Computed values

| crystal | symmetry | case | method | remark | result |
|---|---|---|---|---|---|
| Pt2AgCu intermetallic | P4mm | - | DFT (r2SCAN) | - | directionally averaged bare plasma frequency 6.311 eV; intraband plasma frequency ω_p (E ∥ ab) 6.966 eV; free-carrier plasma energy in the c direction 4.733 eV; directionally averaged resistivity–mean free path product 8.649 10⁻¹⁶ Ω m²; product of resistivity and electron mean free path in the ab plane 7.111 10⁻¹⁶ Ω m²; (ρλ)_c 15.25 10⁻¹⁶ Ω m² |
| scandium zirconium oxide (ScZr3O) | Pm-3m | - | DFT-PBEsol | - | directionally averaged bare plasma frequency 4.437 eV; directionally averaged resistivity–mean free path product 9.394 10⁻¹⁶ Ω m²; VRH Poisson's ratio 0.280; longitudinal wave speed c_L in a polycrystal 5.895 km/s; transverse elastic wave velocity in the polycrystal 3.259 km/s; θ_D from elastic constants 411.3 K |
| TiHf2V intermetallic | F-43m | - | DFT-PBEsol | doubtful | directionally averaged bare plasma frequency 5.421 eV; directionally averaged resistivity–mean free path product 5.981 10⁻¹⁶ Ω m² |
| Sr5Mg intermetallic | R32 | - | DFT-PBEsol | - | directionally averaged bare plasma frequency 1.533 eV; intraband plasma frequency ω_p (E ∥ ab) 1.315 eV; free-carrier plasma energy in the c direction 1.895 eV; directionally averaged resistivity–mean free path product 42.60 10⁻¹⁶ Ω m²; product of resistivity and electron mean free path in the ab plane 58.91 10⁻¹⁶ Ω m²; (ρλ)_c 27.42 10⁻¹⁶ Ω m² |
| SrAuSn | P4/nmm | on the lattice of SrRhSn | DFT (r2SCAN) | - | directionally averaged bare plasma frequency 3.431 eV; intraband plasma frequency ω_p (E ∥ ab) 3.868 eV; free-carrier plasma energy in the c direction 2.320 eV; directionally averaged resistivity–mean free path product 18.82 10⁻¹⁶ Ω m²; product of resistivity and electron mean free path in the ab plane 14.82 10⁻¹⁶ Ω m²; (ρλ)_c 40.85 10⁻¹⁶ Ω m² |
| RhCu2Al3 intermetallic | P4/mmm | - | DFT-PBEsol | - | directionally averaged bare plasma frequency 5.772 eV; intraband plasma frequency ω_p (E ∥ ab) 6.200 eV; free-carrier plasma energy in the c direction 4.804 eV; directionally averaged resistivity–mean free path product 11.51 10⁻¹⁶ Ω m²; product of resistivity and electron mean free path in the ab plane 10.75 10⁻¹⁶ Ω m²; (ρλ)_c 13.39 10⁻¹⁶ Ω m² |
| ScHfMo4 intermetallic | F-43m | - | DFT-PBEsol | - | directionally averaged bare plasma frequency 5.130 eV; directionally averaged resistivity–mean free path product 9.906 10⁻¹⁶ Ω m²; VRH Poisson's ratio 0.348; longitudinal wave speed c_L in a polycrystal 5.391 km/s; transverse elastic wave velocity in the polycrystal 2.603 km/s; θ_D from elastic constants 335.1 K |
| CdSn3 intermetallic | I4/mmm | lattice fixed to that of InSn3 | DFT-PBEsol | - | directionally averaged bare plasma frequency 8.704 eV; intraband plasma frequency ω_p (E ∥ ab) 8.346 eV; free-carrier plasma energy in the c direction 9.378 eV; directionally averaged resistivity–mean free path product 8.178 10⁻¹⁶ Ω m²; product of resistivity and electron mean free path in the ab plane 8.801 10⁻¹⁶ Ω m²; (ρλ)_c 7.165 10⁻¹⁶ Ω m² |
| Sr2Y | I4/mmm | - | DFT-PBEsol | doubtful | directionally averaged bare plasma frequency 2.323 eV; intraband plasma frequency ω_p (E ∥ ab) 2.577 eV; free-carrier plasma energy in the c direction 1.703 eV |
| Ca3In2Sn intermetallic | Cmmm | - | DFT-PBEsol | - | directionally averaged bare plasma frequency 4.231 eV; directionally averaged resistivity–mean free path product 22.70 10⁻¹⁶ Ω m² |
| MoZn3 intermetallic | P4/mmm | lattice fixed to that of TaZn3 | DFT-PBEsol | doubtful | directionally averaged bare plasma frequency 5.131 eV; free-carrier plasma energy in the c direction 5.131 eV |
| zirconium tantalum vanadium silicide (ZrTa2VSi2) | Cm | - | DFT-PBEsol | doubtful | directionally averaged bare plasma frequency 3.572 eV |
| Ba2AuAl2 intermetallic | R-3m | - | DFT (r2SCAN) | - | directionally averaged bare plasma frequency 3.200 eV; intraband plasma frequency ω_p (E ∥ ab) 3.605 eV; free-carrier plasma energy in the c direction 2.175 eV; directionally averaged resistivity–mean free path product 21.62 10⁻¹⁶ Ω m²; product of resistivity and electron mean free path in the ab plane 17.56 10⁻¹⁶ Ω m²; (ρλ)_c 40.23 10⁻¹⁶ Ω m² |
| tungsten nitride (WN) | Cm | - | DFT-PBEsol | doubtful | directionally averaged bare plasma frequency 2.366 eV |
| barium silicide (BaSi2) | P6_3mc | - | DFT-PBEsol | doubtful: two programs disagree under PBEsol | directionally averaged bare plasma frequency 1.905 eV |
| ZrTaSn intermetallic | P4/nmm | - | DFT-PBEsol | - | directionally averaged bare plasma frequency 3.862 eV; intraband plasma frequency ω_p (E ∥ ab) 4.369 eV; free-carrier plasma energy in the c direction 2.564 eV; directionally averaged resistivity–mean free path product 17.41 10⁻¹⁶ Ω m²; product of resistivity and electron mean free path in the ab plane 14.60 10⁻¹⁶ Ω m²; (ρλ)_c 28.30 10⁻¹⁶ Ω m² |